PET-OMat-S (machine-learned potential) predicts that NbWTa2Te8 (Pmm2, No. 25) (remark: doubtful: it includes the strain energy of another functional's geometry) has an E_form of -0.30 eV per atom.